- (112̄0)-oriented rhombohedral GaPdRu₂Sc₄ surface [R3̄m], 11.4 Å film: HSEsol work function 3.91 eV